* Nb₈Co₇Ge₈ (#216): r2SCAN volume 15.5 Å³ per atom